PBE gives PbMgCa₂Ge₂ (P4̄m2) a calculated band gap of 0.00 eV.

r2SCAN gives Zr substituting for Ti in TiWCN (P3m1) (25% Zr) a density of states within about 0.4 eV of the Fermi level of 0.166 states/eV per atom, a spin polarisation near the Fermi level of -10.24 % and a largest spin moment on one atom of 0.800 μB.

PBE+D3(BJ) predicts that a freestanding sheet of Sc₂F₃Br₃ (R3) (2 ML) has a cleavage energy of 0.21 J/m².

LDA predicts that a freestanding sheet of ordered In₀.₅Ga₀.₅Se (P3m1) (3 ML) (remark: doubtful) has an ionization energy of 5.53 eV.

HSE06@PBE predicts that the (100) surface of In2AlP2As (Imm2) (8.3 Å film) has a calculated smallest direct gap of 2.105 eV.

PBEsol gives Rh₃Hf₃SiGe₂ (P6̄) a formation energy of -0.98 eV per atom.

HSE06@PBE gives the (110) surface of tetragonal SrC2 (I4/mmm) (14.6 Å film) a calculated band gap of 2.93 eV.

MACE-MPA-0 (machine-learned potential) gives the neutral V_O defect (next to 1 Ge and 2 Sn) in ordered Sn₀.₅Ge₀.₂₅Si₀.₂₅O₂ (P2/m) (pure-element reservoirs, 48-atom supercell) a formation energy of 3.93 eV.

rVV10 gives the Nb_W defect (site 1 of 4) in ordered WSe₁.₂₅Te₀.₇₅ (Cm) (1/8 substitution) a lattice constant a of 27.70 Å, a lattice constant b of 3.467 Å, a lattice constant c of 6.000 Å, a mean distance from the doped site to its 6 nearest neighbours of 2.626 Å and a change in volume per atom of 0.592 %.

LDA gives the (010) facet of NiPtGe₂ (P2₁/m) (3.6 Å thick film) a surface energy of 1.48 J/m².

rev-vdW-DF2 predicts that the Si_Al defect in AlCrMo (I4mm) (Si doping level: 20%) has a density of states within about 0.4 eV of the Fermi level of 0.749 states/eV per atom.

optB88-vdW predicts that a freestanding sheet of ordered Hf₀.₅Zr₀.₅O₂ has an ionization energy of 7.93 eV.